Computed values

formula  symmetry  system  functional  result  lab value
Ru  Fm-3m  -  GGA-PBE  elastic stiffness constant C44 252.0 GPa; isotropic Poisson ratio (VRH) 0.246; longitudinal sound speed in the polycrystalline material 6.785 km/s; aggregate shear-wave velocity VS 3.940 km/s; elastic-constant Debye temperature TD 542.3 K  Ru (P63/mmc): longitudinal speed of sound 6.534 km/s (298 K); Ru (hcp, P63/mmc): Poisson's ratio 0.25 (298 K, annealed), transverse speed of sound 3740 m/s; Ru (hexagonal, P63/mmc): Debye temperature 600 K (approximate)
Fe2Co2PdNi3  Pmm2  +2% biaxial strain in the (001) plane  EAM (force field)  E_strain 3.031 meV/atom; average in-plane stress (tensile positive) 1.769 GPa  -
W2Mo2S3Se5  Cm  biaxial ε∥ = -1%, (100) plane  r²SCAN+D3(BJ)  lattice parameter along the a axis 26.29 Å; length of lattice vector b 3.218 Å; cell parameter along the c axis 5.573 Å; density ρ 7.573 g cm⁻³; mean nearest-neighbor separation 2.449 Å; smallest first-neighbour distance of sulfur 2.396 Å  -
Si2GeSn  P3m1  +3% biaxial strain in (0001), no Poisson relaxation  PET-OMAD-S (machine-learned potential)  E_strain 19.70 meV/atom; average in-plane stress (tensile positive) 4.094 GPa  -
Nb3W4Mo  Cmm2  +1% biaxial strain in the (001) plane  PET-OMat-S (machine-learned potential)  E_strain 3.718 meV/atom; average in-plane stress (tensile positive) 3.418 GPa  -
Fe4Ni  Fmmm  -  DFT-LDA  total magnetic moment per atom 1.69 Bohr magnetons per atom  Fe0.8Ni0.2 (alloy): saturation moment per atom 2.22 μB
LuInGa2O6  P-3m1  -  GGA-PBEsol  volume 11.8 Å³ per atom  -
Sb2AsPO10  C2  under uniaxial strain of -0.75% in the [001] direction  PET-OMAD-S (machine-learned potential)  volume 13.1 Å³ per atom  -
Ga2S2Te  I41md  biaxial ε∥ = +2.4%, (001) plane  GGA-PBEsol  theoretical lowest direct band-gap energy E_dir 2.113 eV  -
GaAl2BN4  P3m1  -  GW (G0W0@PBE)  theoretical lowest direct band-gap energy E_dir 4.930 eV  -
SiGe  Cm  under 1 GPa pressure  GFN1-xTB (tight binding)  volume 22.8 Å³ per atom  -
KTiHf2O6  Fm-3m  -  MACE-MPA-0 (machine-learned potential)  Hill-averaged shear modulus GH 77.30 GPa; aggregate Young's modulus Y (VRH) 199.7 GPa; elastic stiffness constant C11 329.5 GPa; elastic stiffness constant C12 74.95 GPa; elastic stiffness constant C44 54.71 GPa; isotropic Poisson ratio (VRH) 0.292  -